{"formula": "cubic H6InMnSr", "sg": "F-43m, no. 216", "xc": "r²SCAN", "calculated band gap [eV]": 1.17}
{"formula": "orthorhombic Pd2Ra2Tl", "sg": "Immm, no. 71", "xc": "r²SCAN", "calculated band gap [eV]": 0.00}
{"formula": "alpha-OSn", "xc": "HSE06", "calculated band gap [eV]": 0.74, "measured": "band gap 0.7 eV (indirect, optical absorption)"}
{"formula": "monoclinic O18Pr4Rh5Sc3", "sg": "P21, no. 4", "xc": "HSE06", "remark": "4f levels left out", "calculated band gap [eV]": 2.57}